{"formula": "monoclinic ZrO2", "sg": "P21/c", "case": "Y on Zr's site next to interstitial H, charge -1, spin 1/2, about C1 symmetry, nucleus: Zr with 7 O at 2.03 to 2.29 Å, 3.32 Å from the atom with the most spin", "xc": "r2SCAN on HSE06 geometries", "remark": "hardly checked against measurements for such a metal; this charge is never the stable one; much of the isotropic part may be the PAW potential's error; the isotropic part is numerically unsure by about 3 MHz; the orbital term is left out, and may be large; the isotropic part lacks core polarization; in a test radical the isotropic part was over 25% off the all-electron value", "⁹¹Zr isotropic hyperfine coupling constant [MHz]": 8.99}
{"formula": "zircon-type ZrSiO₄", "case": "V_Si-V_O associate, charge -1, spin 1/2, about C1 symmetry, nucleus: Zr with 8 O at 1.92 to 2.38 Å, 4.51 Å from the atom with the most spin", "xc": "HSE06", "remark": "this charge is never the stable one; the isotropic part is numerically unsure by about 3 MHz; the isotropic part lacks core polarization", "⁹¹Zr isotropic hyperfine coupling constant [MHz]": -3.89}
{"formula": "ordered Hf₀.₅Zr₀.₅O₂", "sg": "Pc, no. 7", "case": "C_O-C_O associate, polar orthorhombic phase, Hf and Zr in alternate (001) planes, charge -1, spin 1/2, on the O site with 2 Hf and 2 Zr at a mean 2.19 Å and the O site with 2 Hf and 2 Zr at a mean 2.19 Å, about C1 symmetry, nucleus: Zr with 6 O at 2.04 to 2.76 Å and 2 C at 2.17 to 2.21 Å, 2.21 Å from the atom with the most spin", "xc": "PBEsol on HSE06 geometries", "remark": "hardly checked against measurements for such a metal; this charge is never the stable one; the isotropic part is numerically unsure by about 3 MHz; the isotropic part lacks core polarization", "⁹¹Zr isotropic hyperfine coupling constant [MHz]": 9.12}
{"formula": "wurtzite AlN", "sg": "P63mc", "case": "Ti on Al's site next to Zr on Al's site, charge +1, spin 1/2, about Cs symmetry, nucleus: Zr with 5 N at 2.03 to 2.87 Å, part of the defect, 3.12 Å from the atom with the most spin", "xc": "HSE06", "remark": "hardly checked against measurements for such a metal; the isotropic part is numerically unsure by about 3 MHz; the isotropic part lacks core polarization", "⁹¹Zr isotropic hyperfine coupling constant [MHz]": 9.11}